## crystal of GeO2 grown under hydrogen at 10^0 bar, anion share 1 and a temperature of 1000 °C, with aluminum doping of 10^17.5 per cm³
VASP (PBEsol with hybrid band edges) results
remark: hydrogen from H2 or its compound with the anion, whichever gives it the lower chemical potential
position of the Fermi level at 300 K: 0.565 eV
acceptor binding energy: 0.313 eV
log10 of the compensating charge density in e/cm³: 17.5
μ − μ_sat: -0.592 eV

## ZnO, doped with 10^18 cm⁻³ Li, grown at 1300 °C with anion share 1 and 10^0 bar of hydrogen
Our DFT code (r2SCAN) results
remark: hydrogen from H2 or its compound with the anion, whichever gives it the lower chemical potential
position of the Fermi level at 300 K: 0.172 eV
acceptor binding energy: 0.234 eV
log₁₀ solid solubility (cm⁻³): 21.21
μ − μ_sat: -1.66 eV